Computed values

| formula | system | method | remark | E_seg vs. substitutional solute in bulk Au (E_seg < 0: segregation favored) [eV] |
|---|---|---|---|---|
| K at the Σ9 (221)[1-10] symmetric tilt grain boundary in fcc Au | substituting for Au 3.1 Å from the boundary plane, one solute atom per 0.77 nm² | r2SCAN meta-GGA | this method missed its lab check | -0.55 |